Calculated properties

aqueous oxidation of the Si-H bond of SiH-H on an edge of a ten-atom cage cut from silicon and capped with H, as on a (100) face (a cluster model of silicon) by ClO⁻, reactants plus 3 explicit H2O, etchant conc. 1 M, multistep oxidative route by PBE0-D3(BJ)/SMD//B3LYP-D4 (remark: this method missed its lab check; in ωB97M-V/SMD it lies below a neighboring minimum, so is no barrier from that side) -> ΔG‡(TS1) vs. separated reactants (Si–O formation, 25 °C) 49.4 kJ mol⁻¹
the aqueous cleavage of the Ti-N bond of TiF3-NH2 (a cluster model of the oxidised surface of a nitride of Ti) by H2O2 (keeping its O-O bond), 3 further explicit waters, etchant at 1 mol/L, a path on which the metal first binds the new group by PBE0-D3(BJ)/SMD//B3LYP-D4 (remark: this method missed its lab check; no saddle was found, so a constrained structure stands in for it; includes the metal's uptake of water; the metal may hold too few waters) -> ΔG‡(TS1) vs. separated reactants (Ti–O formation, 25 °C) -69.9 kJ mol⁻¹
Si-O bond cleavage of the Si(OH)3-OSi(CH3)3 cluster for a silylated oxide or low-k film, via acid hydrolysis by H3O⁺ in water, microsolvated by 3 extra waters, 1 mol/L etchant, associative route by r2SCAN-D4/SMD//B3LYP-D4 (remark: this method missed its lab check; in ωB97M-V/SMD it lies below a neighboring minimum, so is no barrier from that side; probably too high, as the hydronium must stay beside the bond) -> relative Gibbs free energy of TS1 (Si-O bond forming and 2 H transfers, 25 °C, separated reactants set to zero) 77.0 kJ mol⁻¹
the aqueous oxidation of the Si-Si bond of SiH(SiH3)F-SiH3 (a cluster model of silicon) by ClO⁻, 3 further explicit waters, etchant at 1 mol/L, multistep oxidation by PBE0-D3(BJ)/SMD//B3LYP-D4 (remark: this method missed its lab check; no saddle was found, so a constrained structure stands in for it) -> ΔG‡(TS1) vs. separated reactants (Si–O formation, 25 °C) 37.4 kJ mol⁻¹
rupture of the Si–H bond in Si(OH)3-H by hydrolysis in aqueous medium with H3PO4 as promoter, microsolvated by 3 extra waters, 1 mol/L etchant, associative route by ωB97M-V/C-PCM//B3LYP-D4 (remark: this method missed its lab check; in ωB97M-V/SMD it lies below a neighboring minimum, so is no barrier from that side) -> ΔG‡(TS1) vs. separated reactants (Si–O formation, 25 °C) 55.9 kJ mol⁻¹
oxidative attack of aqueous H2O2 on the Si–C bond of the Si(OSiH3)(OH)2-CH3 cluster used to model a low-κ organosilicate, reactants plus 3 explicit H2O, etchant conc. 1 M, multistep oxidative route by LC-ωPBE-D3(BJ)/SMD//B3LYP-D4 (remark: this method missed its lab check; in ωB97M-V/SMD it lies below a neighboring minimum, so is no barrier from that side) -> relative Gibbs free energy of TS1 (Si-O bond forming and 2 H transfers, 25 °C, separated reactants set to zero) 97.5 kJ mol⁻¹
Si–C scission in SiF3–CH=CH2 by aqueous HF2⁻ (low-k film cluster model, as made or after plasma exposure), microsolvated by 3 extra waters, 1 mol/L etchant, associative route by ωB97M-V/C-PCM//B3LYP-D4 (remark: this method missed its lab check; no saddle was found, so a constrained structure stands in for it) -> ΔG‡(TS1) vs. separated reactants (Si–F formation, 25 °C) 34.0 kJ mol⁻¹
Ge-O bond breaking by HF(aq) plus H3O⁺(aq) in SiGe modeled as a GeH(SiH3)2-OH cluster, 3 additional explicit water molecules, 1 M preassociated etchant, associative pathway by LC-ωPBE-D3(BJ)/SMD//B3LYP-D4 (remark: this method missed its lab check) -> Gibbs energy of activation for TS1 measured from the separated reactants (Ge-F formation and H transfer, 25 °C) 10.1 kJ mol⁻¹, ΔG_IM relative to the sum of the isolated reactants (adduct intermediate, T = 25 °C) 7.1 kJ mol⁻¹, G(product complex) − G(separated reactants) at 25 °C 10.0 kJ mol⁻¹
the aqueous cleavage of the Ge-Si bond of GeH(OH)2-SiH3 (a cluster model of SiGe) by water (helped by NH3), 3 further explicit waters, etchant at 1 mol/L, associative path by ωB97M-V/SMD//B3LYP-D4 (remark: this method missed its lab check; in ωB97M-V/SMD it lies below a neighboring minimum, so is no barrier from that side) -> Gibbs energy of activation for TS1 measured from the separated reactants (Ge-O formation and H transfer, 25 °C) 49.5 kJ mol⁻¹
aqueous-phase rupture of the Ga–O linkage in Ga(OH)2(H2O)-OGa(OH)2(H2O), a cluster mimicking Ga2O3, by HF2⁻ in the presence of NH4⁺, reactants plus 3 explicit H2O, preformed etchant complex conc. 1 M, incoming group attaches to the metal first by r2SCAN-D4/SMD//B3LYP-D4 (remark: this method missed its lab check; includes the metal's uptake of water; the metal may hold too few waters; forms with a further bridge, which can be much lower, were left out) -> ΔG‡(TS1) vs. separated reactants (Ga–F formation, 25 °C) -18.8 kJ mol⁻¹, free energy of intermediate 1 (bond not yet cleaved, new ligand other than water bound to the metal) at 25 °C with respect to the separated reactants -43.4 kJ mol⁻¹, relative Gibbs energy of TS2 (Ga-F formation and H transfer, 25 °C, separated reactants = 0) -27.7 kJ mol⁻¹
the aqueous cleavage of the Si-O bond of Si(OH)3-OCH3 (a cluster model of deposited SiO2) by H3PO4, 3 further explicit waters, etchant at 1 mol/L, associative path by r2SCAN-D4/SMD//B3LYP-D4 (remark: this method missed its lab check; in ωB97M-V/SMD it lies below a neighboring minimum, so is no barrier from that side) -> ΔG‡(TS1) vs. separated reactants (Si–O formation, 25 °C) 43.5 kJ mol⁻¹, free energy at 25 °C of the third activated complex (cleavage of the Si-O bond) with the separated reactants taken as zero 42.4 kJ mol⁻¹
aqueous SiF3-OSi(OH)3 + HF2⁻ reaction (Si–O cleavage, SiO2 cluster model), microsolvated by 4 extra waters, 1 mol/L etchant, associative route by PBE0-D3(BJ)/SMD//B3LYP-D4 (remark: this method missed its lab check; in ωB97M-V/SMD it lies below a neighboring minimum, so is no barrier from that side) -> Gibbs energy of activation for TS1 measured from the separated reactants (Si-F formation and H transfer, 25 °C) 4.8 kJ mol⁻¹, G_rel of the 3rd TS (H transfer, T = 25 °C, zero at separated reactants) -34.6 kJ mol⁻¹
the aqueous oxidation of the Si-Ge bond of Si(GeH3)(OH)F-GeH3 (a cluster model of SiGe) by H2O2, 3 further explicit waters, etchant at 1 mol/L, multistep oxidation by LC-ωPBE-D3(BJ)/SMD//B3LYP-D4 (remark: this method missed its lab check; in ωB97M-V/SMD it lies below a neighboring minimum, so is no barrier from that side) -> Gibbs energy of activation for TS1 measured from the separated reactants (Si-O formation and H transfer, 25 °C) 43.4 kJ mol⁻¹
In–P oxidation by Br2(aq) in InP modeled as the In(OH)2(H2O)-PH2 cluster, reactants plus 3 explicit H2O, etchant conc. 1 M, multistep oxidative route by ωB97M-V/SMD//B3LYP-D4 (remark: this method missed its lab check; no saddle was found, so a constrained structure stands in for it; includes the metal's uptake of water; the metal may hold too few waters) -> ΔG_TS1 vs. separate reactants (P-Br forms, Br-Br breaks, 25 °C) 10.2 kJ mol⁻¹
aqueous HF + HCl etch step that breaks the Si-Ge bond of the SiGe model cluster Si(GeH3)(OH)2-GeH3, 3 additional explicit water molecules, 1 M preassociated etchant, associative pathway by ωB97M-V/C-PCM//B3LYP-D4 (remark: this method missed its lab check) -> Gibbs energy of activation for TS1 measured from the separated reactants (Si-F formation and H transfer, 25 °C) 52.6 kJ mol⁻¹, free-energy difference at 25 °C (first intermediate, an adduct, minus separated reactants) 18.3 kJ mol⁻¹, ΔG(IM2) relative to isolated reactants (adduct, T = 25 °C) 66.2 kJ mol⁻¹, free energy at 25 °C of the third activated complex (cleavage of the Si-Ge bond) with the separated reactants taken as zero 85.7 kJ mol⁻¹, relative free energy ΔG of the bond-cleaved intermediate Int3 bearing a new group on the centre at 25 °C (separated reactants taken as zero) 68.9 kJ mol⁻¹
peracetic acid/HF-mediated oxidation of the Ge-Ge bond of Ge(GeH3)2(OH)-GeH3 (cluster model for Ge) in water, extra explicit H2O: 3, etchant: 1 M and preassociated, oxidation: multistep by ωB97M-V/C-PCM//B3LYP-D4 (remark: this method missed its lab check; no saddle was found, so a constrained structure stands in for it) -> Gibbs energy of activation for TS1 measured from the separated reactants (Ge-O formation and H transfer, 25 °C) 72.6 kJ mol⁻¹
water attack on cluster-modeled SiGe (GeF3-SiH3) with Ge-Si bond rupture in aqueous solution, associative route in pure H₂O, 3 explicit waters in addition to the reactants by PBE0-D3(BJ)/SMD//B3LYP-D4 (remark: this method missed its lab check) -> relative Gibbs free energy of TS1 (Ge-O bond forming and 2 H transfers, 25 °C, separated reactants set to zero) 57.2 kJ mol⁻¹, free energy of the second transition state (Ge–Si bond breaking and hydrogen transfer) with respect to the isolated reactants at 25 °C 179.8 kJ mol⁻¹, G(product complex) − G(separated reactants) at 25 °C 5.7 kJ mol⁻¹
Si–H bond-breaking reaction of SiH(GeH3)2–H, a cluster model for SiGe, with NH2O⁻(aq), microsolvated by 3 extra waters, 1 mol/L etchant, associative route by ωB97M-V/C-PCM//B3LYP-D4 (remark: this method missed its lab check; no saddle was found, so a constrained structure stands in for it) -> ΔG‡(TS1) vs. separated reactants (Si–O formation, 25 °C) 34.0 kJ mol⁻¹
the aqueous cleavage of the Si-N bond of SiF3-NHSi(OH)3 (a cluster model of silicon nitride) by H3PO4, 3 further explicit waters, etchant at 1 mol/L, associative path by r2SCAN-D4/SMD//B3LYP-D4 (remark: this method missed its lab check; the vibrations don't confirm a saddle) -> ΔG‡(TS1) vs. separated reactants (Si–O formation, 25 °C) 16.0 kJ mol⁻¹
aqueous reaction between the NH2O⁻ anion and Si(SiH3)F2-H (a cluster analogue of silicon) that breaks the Si–H bond, microsolvated by 3 extra waters, 1 mol/L etchant, associative route by ωB97M-V/SMD//B3LYP-D4 (remark: this method missed its lab check; in ωB97M-V/SMD it lies below a neighboring minimum, so is no barrier from that side) -> Gibbs energy of activation for TS1 measured from the separated reactants (Si-O formation and H transfer, 25 °C) 20.4 kJ mol⁻¹
water attack on cluster-modeled SiGe (SiH2(GeH3)-GeH3) with Si-Ge bond rupture in aqueous solution, associative route in pure H₂O, 6 explicit waters in addition to the reactants by PBE0-D3(BJ)/SMD//B3LYP-D4 (remark: this method missed its lab check; in ωB97M-V/SMD it lies below a neighboring minimum, so is no barrier from that side) -> relative Gibbs free energy of TS1 (Si-O bond forming and 2 H transfers, 25 °C, separated reactants set to zero) 86.2 kJ mol⁻¹, ΔG‡ of TS3 (step with 2 H transfers) with respect to the separated reactants at 25 °C 81.4 kJ mol⁻¹
aqueous reaction between the OH⁻ anion and Si(SiH3)3-H (a cluster analogue of silicon) that breaks the Si–H bond, no extra explicit waters, [etchant] = 1 mol/L, by an associative mechanism by DLPNO-CCSD(T)/CBS//B3LYP-D4 plus ωB97M-V/SMD solvation (remark: this method missed its lab check; no saddle was found, so a constrained structure stands in for it; with so few waters the separated reactants lie too high, so the etchant seems too reactive) -> ΔG‡(TS1) vs. separated reactants (Si–O formation, 25 °C) 31.3 kJ mol⁻¹
aqueous cleavage of the Si-As bond of SiF3-AsH2 (a cluster model of arsenic-doped silicon) by F⁻, microsolvated by 3 extra waters, 1 mol/L etchant, associative route by ωB97M-V/C-PCM//B3LYP-D4 (remark: this method missed its lab check; no saddle was found, so a constrained structure stands in for it) -> ΔG‡(TS1) vs. separated reactants (Si–F formation, 25 °C) 40.6 kJ mol⁻¹
F⁻-mediated scission, with NH4⁺ present, of the Ge-Ge σ bond in GeH2(OH)-GeH3 in water (cluster model of germanium), 3 additional explicit water molecules, 1 M preassociated etchant, associative pathway by PBE0-D3(BJ)/SMD//B3LYP-D4 (remark: this method missed its lab check; no saddle was found, so a constrained structure stands in for it) -> ΔG‡(TS1) vs. separated reactants (Ge–F formation, 25 °C) 46.5 kJ mol⁻¹
Si-Si bond oxidation in an aqueous medium with ClO⁻ as the oxidant (silicon represented by a SiHF2-SiH3 cluster), reactants plus 3 explicit H2O, etchant conc. 1 M, multistep oxidative route by PBE0-D3(BJ)/SMD//B3LYP-D4 (remark: this method missed its lab check; the vibrations don't confirm a saddle) -> ΔG‡(TS1) vs. separated reactants (Si–O formation, 25 °C) 34.8 kJ mol⁻¹
aqueous SiF3-OSiF3 + HF2⁻ reaction (Si–O cleavage, SiO2 cluster model), microsolvated by 3 extra waters, 1 mol/L etchant, associative route by ωB97M-V/SMD//B3LYP-D4 (remark: this method missed its lab check; no saddle was found, so a constrained structure stands in for it) -> ΔG‡(TS1) vs. separated reactants (Si–F formation, 25 °C) 21.1 kJ mol⁻¹
the aqueous cleavage of the Si-C bond of SiF3-CH2Cl (a cluster model of a low-k film, as made or after a plasma) by F⁻, 3 further explicit waters, etchant at 1 mol/L, associative path by DLPNO-CCSD(T)/CBS//B3LYP-D4 plus ωB97M-V/SMD solvation (remark: this method missed its lab check; no saddle was found, so a constrained structure stands in for it) -> ΔG‡(TS1) vs. separated reactants (Si–F formation, 25 °C) 31.4 kJ mol⁻¹
the aqueous cleavage of the Si-O bond of Si(CH3)(OH)2-OSiH3 (a cluster model of a low-k organosilicate) by H2O2 (keeping its O-O bond), 3 further explicit waters, etchant at 1 mol/L, associative path by PBE0-D3(BJ)/SMD//B3LYP-D4 (remark: this method missed its lab check; in ωB97M-V/SMD it lies below a neighboring minimum, so is no barrier from that side) -> relative Gibbs free energy of TS1 (Si-O bond forming and 2 H transfers, 25 °C, separated reactants set to zero) 90.8 kJ mol⁻¹, relative Gibbs energy of TS2 (hydrogen transfer, 25 °C, separated reactants as zero) 94.6 kJ mol⁻¹
the aqueous cleavage of the Si-O bond of SiF3-OAl(OH)3⁻ (a cluster model of a silicate of Al) by OH⁻, 3 further explicit waters, etchant at 1 mol/L, associative path by LC-ωPBE-D3(BJ)/SMD//B3LYP-D4 (remark: this method missed its lab check; in ωB97M-V/SMD it lies below a neighboring minimum, so is no barrier from that side; continuum solvation is poor at so high a charge; includes the metal's uptake of water; the metal may hold too few waters; forms with a further bridge, which can be much lower, were left out) -> ΔG‡(TS1) vs. separated reactants (Si–O formation, 25 °C) 43.3 kJ mol⁻¹, ΔG(separated reactants → TS2) at 25 °C with 2 H transfers in TS2 35.5 kJ mol⁻¹, relative Gibbs energy of TS5 (H transfer, 25 °C, separated reactants = 0) 8.2 kJ mol⁻¹
HO2⁻-mediated scission of Ta-N in TaO(OH)2-NHTaO(OH)2 (oxidised-surface cluster model of Ta nitride) in water, without breaking the O-O bond of HO2⁻, 3 additional explicit water molecules, 1 M etchant, pathway in which the metal first binds the incoming group by ωB97M-V/C-PCM//B3LYP-D4 (remark: this method missed its lab check; includes the metal's uptake of water; the metal may hold too few waters; forms with a further bridge, which can be much lower, were left out) -> ΔG‡(TS1) vs. separated reactants (Ta–O formation, 25 °C) -181.5 kJ mol⁻¹, free energy of intermediate 1 (bond not yet cleaved, new ligand other than water bound to the metal) at 25 °C with respect to the separated reactants -219.7 kJ mol⁻¹, relative Gibbs energy of TS2 (hydrogen transfer, 25 °C, separated reactants as zero) -206.0 kJ mol⁻¹, Gibbs energy of the 2nd intermediate with respect to the infinitely separated reactants at 25 °C (bond retained, new group other than water coordinated to the metal) -251.3 kJ mol⁻¹, ΔG(separated reactants → Int3, 25 °C) with the bond unbroken and a new metal-bound group other than H₂O -258.5 kJ mol⁻¹
H2O2 attack on the Ge-O bond of Ge(OH)3-OH in water, with the O-O bond of H2O2 kept intact, microsolvated by 3 extra waters, 1 mol/L etchant, associative route by ωB97M-V/SMD//B3LYP-D4 (remark: this method missed its lab check; in ωB97M-V/SMD it lies below a neighboring minimum, so is no barrier from that side) -> Gibbs energy of activation for TS1 measured from the separated reactants (Ge-O formation and H transfer, 25 °C) 50.0 kJ mol⁻¹
Si-C bond cleavage of the SiF3-CF3 cluster by molecular HF in aqueous solution (pristine or plasma-exposed low-k film model), microsolvated by 3 extra waters, 1 mol/L etchant, associative route by ωB97M-V/C-PCM//B3LYP-D4 (remark: this method missed its lab check; no saddle was found, so a constrained structure stands in for it; in ωB97M-V/SMD it lies below a neighboring minimum, so is no barrier from that side) -> relative Gibbs free energy of TS1 (Si-F bond forming and 2 H transfers, 25 °C, separated reactants set to zero) 35.8 kJ mol⁻¹